Calculations on Ti3Pt5 in P2/m, monoclinic with DFT-r2SCAN yield an average Ti-site bond length (12 nearest neighbors) of 2.787 angstrom.